formula; functional; valence band offset Ev(film) − Ev(substrate) [eV]; conduction band offset Ec(film) − Ec(substrate) [eV]
Si2CN4 (100) [Aea2] on a Ca3SnO (110) [Pm-3m] substrate; r²SCAN+rVV10 with HSE06 band edges; -3.80; 1.73
Bi2S3 (100) [Pnma] on a ZnSe (110) [F-43m] substrate; r²SCAN+rVV10 with HSE06 band edges; -0.664; -1.38
ZnS (110) [F-43m] on a ZrSe3 (001) [P2_1/m] substrate, fit 2; r²SCAN+rVV10 with HSE06 band edges; -0.965; 1.49
CdSe (110) [F-43m] on an Y2O3 (110) [Ia-3] substrate; r²SCAN+rVV10 with HSE06 band edges; 1.21; -3.08